DFT results

ordered Hg0.5Zn0.5Se (P3m1, no. 156) was studied in PET-OMAD-S (machine-learned potential), where its bulk modulus B equals 55 GPa. InB3N4 (P-43m, no. 215) was studied in r2SCAN, where its bulk modulus B equals 280 GPa. TaIrCo2 (P4/mmm) was studied in PBEsol, where its bulk modulus B equals 299 GPa. When Ir (Fm-3m) is measured, the bulk modulus is 358 GPa (298 K). iridium was studied in r2SCAN, where its bulk modulus B equals 378 GPa. Within PBEsol, InGaAlP3 (P3m1) is found to have a bulk modulus B of 78 GPa. ScInAl2N4 (R3m) was studied in PBEsol, where its bulk modulus B equals 223 GPa. Within PET-MAD-S 1.6 (machine-learned potential), LuAg (Pm-3m) is found to have a bulk modulus B of 76 GPa. Ta2NbC3 (I4/mmm, no. 139) was studied in MACE-MPA-0 (machine-learned potential), where its bulk modulus B equals 368 GPa. Measurements on AlH3 (R-3c) find a bulk modulus of 40 GPa. Within PBEsol, alpha-aluminum hydride is found to have a bulk modulus B of 38 GPa. Within r2SCAN, PdAgSn2 (P-3m1, no. 164) is found to have a bulk modulus B of 85 GPa. HfZrTiN3 (I4mm, no. 107) was studied in SevenNet-0 (machine-learned potential), where its bulk modulus B equals 286 GPa. YScGaN3 (P3m1, no. 156) was studied in PET-MAD-S 1.6 (machine-learned potential), where its bulk modulus B equals 187 GPa.